amorphous InGaZnO4, O atom (bonded to 2 In and 1 Zn; 3.36 Å from the defect) at an O vacancy (charge +2; the missing O was bonded to 2 In and 1 Ga; nearest metals Ga at 2.4 Å, In at 2.5 Å, In at 2.5 Å, Ga at 3.0 Å and Zn at 3.1 Å)
functional: LAK on r²SCAN geometries
remark: such values missed their lab check; a learned potential made the glass
¹⁷O quadrupole coupling constant (C_Q): 5.74 MHz

amorphous Ga2O3, O atom (bonded to 3 Ga at 1.86 to 1.89 Å) (the 3rd highest in coupling of 3 such), defect-free, quenched sample 1
functional: r²SCAN with semicore states
remark: such values missed their lab check; a learned potential made the glass
¹⁷O quadrupole coupling constant (C_Q): 5.41 MHz